DFT results

- tetragonal VCu₈ (I4/mmm), uniaxial [001] strain of +1.5%: HSE06 hybrid DFT (remark: not the ground state) density of states within about 0.2 eV of the Fermi energy 0.277 states/eV per atom, near-E_F spin polarization 2.63 %, largest on-site spin moment 2.334 μ_B
- tetragonal CoRhNi₄Zn₂C₂ (I4/mmm): HSE06 hybrid DFT atomic volume 11 Å^3/atom
- Cs3K2AgSb2 (R-3m), -3.6% biaxial strain in the (10-10) plane, other dimensions held: MVS theoretical minimum direct band gap 1.994 eV
- tetragonal ZrScTi₂V₂Ru₂ (P4̄m2): HSE06 hybrid DFT atomic volume 16 Å^3/atom
- tetragonal LaSi₂ (I4₁/amd), in the CmSi2 lattice: HISS theoretical energy band gap 0.0 eV [experiment: unstrained LaSi2 (tetragonal, I41/amd): band gap = 0 eV (a metal, no gap)]
- tetragonal Tl₃SeO₄F (I4/mcm), uniaxial [001] strain of +1.2%: r2SCAN meta-GGA atomic volume 19 Å^3/atom
- C2CdN2Se2 (P21/c): r2SCAN+D3(BJ) theoretical energy band gap 3.0 eV
- B5AlP5As (P3m1): DFT (PBEsol) theoretical energy band gap 0.0 eV
- tetragonal CoNiIn₁₂ (I4/mmm): PET-OMat-S (machine-learned potential) atomic volume 24 Å^3/atom
- tetragonal Ta₂Cr₃ (I4/mmm): SevenNet-0 (machine-learned potential) B_0 228 GPa
- rhombohedral MgGa₂SiO₆ (R3): r2SCAN meta-GGA theoretical energy band gap 4.5 eV
- orthorhombic Ti₄Ir₂Si₃Ge (Imma): DFT (PBEsol) ΔE_f -0.9 eV per atom
- trigonal Pu₂O₂S (P3̄m1), +2.4% [0001] uniaxial strain, lateral dimensions fixed: r2SCAN meta-GGA net spin moment 2.0 μ_B/atom
- orthorhombic Ti₂I₃Br₃ (Amm2): PBEsol+DMFT theoretical energy band gap 0.0 eV
- hexagonal TiW₂AlC₂ (P6₃/mmc): r2SCAN meta-GGA density of states within about 0.4 eV of the Fermi energy 0.407 states/eV per atom
- W2MoCrN4 (P-6): PET-OMat-S (machine-learned potential) B_0 351 GPa